First-principles data

In-Ga-Zn oxide (amorphous, 1:1:4 metal atomic ratio), O atom (neighbours Ga at 1.81 Å (which has 3 O), Zn at 1.99 Å (5 O), In at 2.12 Å (5 O); 2.75 Å from the defect) at an O vacancy holding two H (charge 0; as two H on metals; the missing O was bonded to 1 Ga and 2 Zn; nearest metals Zn at 1.8 Å, Zn at 1.9 Å, Ga at 2.4 Å, Zn at 3.3 Å and Ga at 3.3 Å) by HSE06 ΔSCF on r2SCAN geometries (remark: not checked against measurements; a learned potential made the glass) => O 1s core-level shift (CLS) from the mean O binding energy in the pristine film -0.39 eV
the gas-phase dissociative electron attachment e⁻ + AlMe3(SMe2) → AlMe2(SMe2)⁻ + CH3 by r2SCAN-D4//ωB97X-D3(BJ) (remark: not checked against measurements; a ground state's spin is unsure) => thermochemical threshold at 0 K 3.08 eV
gas-phase dissociative electron attachment e⁻ + BCpCl2 → BCpCl⁻ + Cl by ωB97M-V//ωB97X-D3(BJ) (remark: not checked against measurements) => thermochemical threshold at 0 K 3.33 eV
a shorted capacitor of wurtzite Al0.67Sc0.33N (0001) between Pt(110) electrodes, 8 cation planes thick, ordered alloy with zigzag chains of the rarer cation, fcc Pt strained to fit the film, abrupt single-domain model, planes counted from the interface that the polarization points away from by r2SCAN+rVV10 (remark: not checked against measurements; the electrode is strained by up to 6.5%) => out-of-plane polar cation–anion displacement in cation layer 7 0.49 angstrom, out-of-plane polar cation–anion displacement in cation layer 8 0.57 angstrom
polar orthorhombic (Pca21) HfO2 with La on 12.5% of the cation sites and compensating vacancies on 3.12% of the O sites, with the dopants clustered on neighbouring sites, stress-free, Hf28La4O62 cell, single domain, axis 1 the long one and 3 along the polarization as counted from fluorite by DFT-PBEsol (remark: not checked against measurements; the polar phase is strongly distorted) => elastic stiffness coefficient c11 (Voigt notation) 322 GPa, elastic stiffness coefficient c22 (Voigt notation) 359 GPa, elastic stiffness coefficient c33 (Voigt notation) 369 GPa, elastic stiffness coefficient c23 (Voigt notation) 139 GPa, elastic stiffness coefficient c13 (Voigt notation) 122 GPa, elastic stiffness coefficient c12 (Voigt notation) 135 GPa
PF3 adsorbed on the Al/Rh termination of RhAl(110) by r2SCAN+rVV10//rev-vdW-DF2 (remark: the same calculation in rev-vdW-DF2 missed its lab check on binding energies) => harmonic free energy of adsorption at 10 Pa and 200 °C -0.87 eV, harmonic free energy of adsorption at 10 Pa and 300 °C -0.62 eV, harmonic free energy of adsorption at 10 Pa and 400 °C -0.37 eV
free-standing β-Ga2O3 (100) slab (C2/m phase) with 6 cation layers, lattice allowed to relax in the film plane, areas evaluated as cut, nothing adsorbed, axes of the 12.2 × 3.0 × 5.8 Å cell by r2SCAN+rVV10 (remark: not checked against measurements; the k-mesh can miss a band edge) => χ (bulk CBM, two-surface average) 4.42 eV
Si adatom on free-standing monolayer 2H-WSe2 by rev-vdW-DF2 (remark: not checked against measurements) => binding energy of the free neutral atom to the sheet (positive if bound) 1.20 eV
Ge monolayer on Si(001)-(2×1), bare except at the reaction site, reaction BH* → B* + H* (decomposition of an adsorbed fragment; the group's H moves to a surface Ge atom that is three or more bonds from its site) bridging neighbouring atoms of two dimers in one row (Ge and Ge), 2.36 nm² slab cell by rev-vdW-DF2//r2SCAN+rVV10 (remark: not checked against measurements; a state with two lone dangling bonds may have a lower, spin-polarized form; its electronic state is in doubt; the reference surface relaxed to a lower form; the surface rearranged as it relaxed) => Δ_rE 1.46 eV
dehydrated amorphous SiO2 surface exposing strained silicon atoms and bearing 1.4 free OH groups per square nanometer, C atom (bonded to H, O and C) of intact adsorbed MeCHO, surface coverage 0.69 nm⁻² by r2SCAN on r2SCAN+rVV10 geometries (remark: one small patch, and a learned potential made the glass; the surface is metastable, as it has a lower form; at best metastable, as a reacted form is lower; less sure, as electrons probably drifted into a level that the hole pulls down) => Bader charge of C with the core hole (hole charge included) -0.11 e, Bader electrons gained by the adsorbate upon core-hole creation (overestimates the charge transfer) 0.61
pristine Ru(0001), C atom (in C8H20N2Si; bonded to N and 3 C; C-N 1.48 Å, C-C 1.53 Å) of reacted SiH2(NHtBu)2 (split into C8H21N2Si (on Ru) and H (on Ru)), surface coverage 0.63 nm⁻² by r2SCAN on r2SCAN+rVV10 geometries (remark: other products may be lower; a charge-transfer final state, so the main line may lie higher) => Bader charge of C with the core hole (hole charge included) -0.68 e, Bader electrons gained by the adsorbate upon core-hole creation (overestimates the charge transfer) 0.49
aluminum (Al) in Fm-3m, cleavage along a (111) plane decorated with H interstitials, hydrogen sheet concentration 4.84/nm², equivalent to 1 in every 3 primitive planar cells, neutral supercell, split at an interlayer distance of 2.30 Å and then relaxed, H on the exposed face by DFT-r2SCAN => workfunction (of the face with H) 4.0 eV